Simulation summary

When the surface reaction CH3CH2OH_ads → CH3CHOH_ads + H_ads on Mo(110) with 1.7 × 10¹⁴ cm⁻² of preadsorbed C6H6 (1.75 nm² surface supercell) is calculated with harmonic transition-state theory on rev-vdW-DF2 (remark: this method missed its lab check on clean surfaces' barriers), the log10 of the forward rate constant in s⁻¹ (200 °C) is 7.6, the log10 of the forward rate constant in s⁻¹ (300 °C) is 8.5, the log10 of the forward rate constant in s⁻¹ (400 °C) is 9.1 and the log10 of the backward rate constant in s⁻¹ (300 °C, per site at unit coverages) is 4.2. We ran HSE06 ΔSCF on r2SCAN geometries on a hydroxyl's O at interstitial H (charge -1; with two electrons trapped on metals) in a-Ga-Zn-O (cation ratio Ga:Zn = 1:1) (remark: a learned potential made the glass; without the cell's charged background, about 0.2 eV higher per unit of positive charge; some sites may ionize in a larger cell; most sites include a lasting rearrangement of the glass) and found that its core-level O 1s binding-energy shift (relative to its element's mean in the defect-free film, mean over 33 sites) is 0.82 eV, its core-level O 1s binding-energy shift (relative to its element's mean in the defect-free film, lowest of 33 sites) is -0.01 eV, its core-level O 1s binding-energy shift (relative to its element's mean in the defect-free film, highest of 33 sites) is 1.67 eV, its core-level O 1s binding-energy shift (relative to its element's mean in the defect-free film, mean over the 12 sites where it's bonded to 1 Ga and 1 Zn) is 0.90 eV, its core-level O 1s binding-energy shift (relative to its element's mean in the defect-free film, mean over the 8 sites where it's bonded to 1 Ga and 2 Zn) is 0.99 eV and its core-level O 1s binding-energy shift (relative to its element's mean in the defect-free film, mean over the 6 sites where it's bonded to 2 Zn) is 0.57 eV. We ran r2SCAN+rVV10 on the band of the rock of CH3 bonded to N (mixed with the antisymmetric N-C stretch of CH3 bonded to N; the 3rd highest in wavenumber of 3 such; 7 modes per cell) at the reacting site after the step Hf(NMe2)4 → Hf(NMe2)3* + NMe2* on bare buckled-dimer Ge(100)-p(2×2) surface (1.3 nm² supercell) (remark: not checked against measurements; the product may have lower forms) and found that its infrared intensity (per cell, field normal to the surface) is 2.7 km/mol. When the N_As-Si_Ga associate in zinc-blende GaAs (charge 0, spin 1/2, about Cs symmetry, nucleus: As with 1 Si at 2.45 Å and 3 Ga at 2.48 to 2.51 Å, 2.45 Å from the atom with the most spin, mean of 2 alike) is calculated with HSE06 (remark: this charge is never the stable one; probably depends on the cell's size; rough, as it's sensitive to the k-mesh; the isotropic part lacks core polarization; in a test radical the isotropic part was over 25% off the all-electron value), the principal ⁷⁵As hyperfine value (smallest in size) is 118 MHz, the principal ⁷⁵As hyperfine value (middle in size) is 123 MHz and the principal ⁷⁵As hyperfine value (largest in size) is 138 MHz.